Computed values

* Fe$_4$O$_{11}$P$_2$ in #2: r²SCAN (remark: not the ground state) formation enthalpy -2.0 eV/atom
* V3Mo2Cr4 in P-3m1, (10-10) surface, 3.6 Å film: GGA-PBEsol electron work function 4.2 eV
* AgFeO$_8$S$_2$ in #12: HISS (remark: not the ground state) computed largest energy gap near the Fermi level 3.477 eV, computed energy of the lowest unoccupied state relative to the highest occupied state 3.477 eV, max. atomic spin moment m$_s$ 4.297 μ_B
* Au$_3$Sn$_3$Sr in #59: GGA-PBEsol formation enthalpy -0.5 eV/atom
* AsGa$_2$In$_3$Sb$_4$ in #44: r2SCAN+D4 (remark: doubtful: so small a gap may close between the k-points) computed band gap 0.0 eV
* AlCa$_6$Zn in #12, neutral Al vacancy (V$_{Al}$), supercell size: 32 atoms: HISS DOS within ~0.4 eV of E$_F$ 0.682 states/eV per atom
* Al$_3$Ge$_2$Hf$_3$Pt(10$\bar{1}$0) in #189, 17.6 Å thick layer: HSE12s electron work function 3.6 eV
* FeCo2Al3 in P4/mmm: GAM net spin moment 0.1 Bohr magnetons per atom
* Rh2O3(II)-type Fe$_2$O$_3$, substitutional Sn impurity at the Fe site (Sn$_{Fe}$), substituted fraction x = 1/16: GGA-PBEsol (remark: doubtful: the cell isn't fully relaxed) ΔE$_{sub}$ 1.3 eV
* BaCuO$_2$ in #123, neutral Ba vacancy (V$_{Ba}$), 32-site supercell, all Δμ = 0 relative to the elemental phases: HSE (remark: doubtful: it includes the strain energy of another functional's geometry) formation energy 7.8 eV
* Cu3Au-type InNi$_3$: LDA DOS within ~0.2 eV of E$_F$ 1.397 states/eV per atom, avg. Fermi velocity v$_F$ 1.960 10⁵ m/s, max. atomic spin moment m$_s$ 0.000 μ_B
* Co$_2$Ga$_4$Zr$_3$ in #12: MACE-MPA-0 (machine-learned potential) bulk modulus B$_0$ 118 GPa
* anti-NiAs-type NNb: r2SCAN+rVV10 DOS within ~0.4 eV of E$_F$ 0.192 states/eV per atom
* Al$_4$CaO$_8$Sr in #44, substitutional F impurity at the O site (F$_{O}$) (site 1 of 3), substituted fraction x = 1/24: HSE (remark: doubtful: it includes the strain energy of another functional's geometry) ΔE$_{sub}$ 2.7 eV
* Rb2K2HgP2 in R-3m, In substituting for Hg, 1 in 4: Hartree-Fock max. atomic spin moment m$_s$ 0.018 μ_B
* Fe3B7O13Cl in R3c: HSE (remark: doubtful) computed largest energy gap near the Fermi level 3.987 eV
* D019 MoCo3 in P63/mmc, Nb substituting for Mo, 1 in 6: GGA-PBEsol DOS within ~0.4 eV of E$_F$ 0.902 states/eV per atom, DOS spin polarization near E$_F$ -2.35 %, total magnetic moment per cell 4.196 μ_B, max. atomic spin moment m$_s$ 0.314 μ_B
* stannite Cu2ZnGeS4 in I-42m, Cl substituting for S, 3.12% Cl: HSE computed largest energy gap near the Fermi level 0.944 eV, computed energy of the lowest unoccupied state relative to the highest occupied state 0.944 eV, total magnetic moment per cell 1 μ_B, max. atomic spin moment m$_s$ 0.229 μ_B; vs experiment: undoped Cu2ZnGeS4 (stannite, I-42m): band gap 2.25 eV (300 K, direct)
* CoGaMnPt(110) in #216, 6.3 Å thick layer: HSEsol electron work function 4.8 eV
* tetragonal perovskite O$_3$PbTi, substitutional Rh impurity at the Pb site (Rh$_{Pb}$), substituted fraction x = 1/8: LDA total magnetic moment per cell 1.002 μ_B, max. atomic spin moment m$_s$ 0.684 μ_B
* In3Al2PSb4 in Cm, Si substituting for In (site 2 of 3), 1 in 9: r²SCAN lattice constant a 14.56 Å, unit-cell parameter b 4.445 Å, lattice parameter c 10.72 Å, average distance from the impurity site to the 4 nearest atoms 2.631 Å, relative variation of the volume per atom -1.058 %
* TiNiCuAl, (110) film, about 8 Å thick, with Ir for the outermost Al: HSEsol computed band gap 0.0 eV
* CrB-type SiZr: r²SCAN DOS within ~0.2 eV of E$_F$ 0.256 states/eV per atom, avg. Fermi velocity v$_F$ 5.066 10⁵ m/s
* ordered In$_2$S$_{1.5}$Se$_{1.5}$ in #5, substitutional As impurity at the Se site (As$_{Se}$) (site 2 of 2), substituted fraction x = 1/9: GGA-PBEsol ΔE$_{sub}$ 1.7 eV
* CeCoGeH, (100) film, ca. 10 Å thick: GGA-PBEsol electron work function 3.3 eV
* Ba$_5$Ga(110) in #123, 8.8 Å thick layer: HSE DOS within ~0.2 eV of E$_F$ 1.210 states/eV per atom
* Ca2SnS4 in Ama2, neutral Sn-on-Ca antisite (5-fold site), 28-atom cell: HSE computed largest energy gap near the Fermi level 2.955 eV, computed energy of the lowest unoccupied state relative to the highest occupied state 2.955 eV; vs experiment: undoped Ca2SnS4 (orthorhombic): band gap 2.32 eV
* NiAsS in Pca21, (010) surface, 11.2 Å film: HSE electron work function 5.1 eV
* Ca2In2Bi3 in C2/m, (001) surface, 10.5 Å film: optB88-vdW DOS within ~0.2 eV of E$_F$ 0.423 states/eV per atom
* Mg6Sn5Bi in Immm, (001) surface, 14.5 Å film: HSE (remark: doubtful: the cells may differ in a second way, such as a distortion that only some of them made, so their differences needn't come from the stated change) electron work function 3.8 eV
* Ga$_4$La$_9$(110) in #87, 8.6 Å thick layer: optB88-vdW (remark: doubtful: it includes the strain energy of another functional's geometry) surface energy σ 1.1 J m-2
* Au$_8$GeO$_8$Si in #81: r2SCAN0 (remark: doubtful: it includes the strain energy of another functional's geometry) excess enthalpy over a mechanical mixture of P42/n Au$_4$SiO$_4$ and P42/n Au$_4$GeO$_4$ -0.252 meV/atom